DFT results

Cr2 Ir1 Te6 in C2/m | r2SCAN+rVV10 | Cr-site μ_spin magnitude (incl. SOC): 3.06 μ_B | Te-site μ_spin magnitude (incl. SOC): 0.12 μ_B